Calculations on CSn9 in I-4 with r2SCAN yield a mean density of states in a window of roughly ±0.2 eV centred on E_F of 0.021 states/eV per atom.
With PBE+D4, we obtain for In3SSe2 in No. 8 (+3% (001) biaxial strain, out-of-plane dimension fixed) (remark: doubtful: the gap is so narrow that the bands may be crossed or inverted) a calculated band gap of 0.06 eV.
With HSE06@PBE, we obtain for Mg2LaTaO6 in C2/m a calculated band gap of 4.76 eV.
With PBEsol, we obtain for cubic PZO in No. 221 an electron effective mass of 0.27 m₀.
Calculations on Ga6AlN7 in C2/m (+1% biaxial strain in the (100) plane) with GFN1-xTB (tight binding) (remark: doubtful: it relaxed to a cell whose proportions differ from the given one's by over 8%) yield a strain energy of 1.348 meV per atom and an avg. in-plane stress (+ = tension) of 1.862 GPa.
Calculations on platinum(II) sulfide (PtS) in No. 131 with r2SCAN yield a G_Hill of 35.59 GPa, a Hill Young's modulus E_H of 98.63 GPa, an elastic stiffness coefficient c11 of 213.9 GPa, an elastic stiffness coefficient c12 of 57.24 GPa and an elastic stiffness coefficient c13 of 126.7 GPa.
With PET-MAD-S 1.6 (machine-learned potential), we obtain for Al4C2Sn in R3m an atomic volume of 15.1 Å^3/atom.
Calculations on ordered Cd0.375Zn0.625 in No. 25 with AM05 yield a mean density of states in a window of roughly ±0.2 eV centred on E_F of 0.257 states/eV per atom.